First-principles data

Q: What does RPBE//rev-vdW-DF2 give for the reaction Al(CH3CH(CH2)CH3)2* → Al(CH3CH(CH2)CH3)* + CH3CH(CH2)CH3* on Al/Ni-terminated NiAl(110) (remark: this method puts whole depositions too far uphill)?
A: The energy of reaction with all species adsorbed separately is 0.24 eV.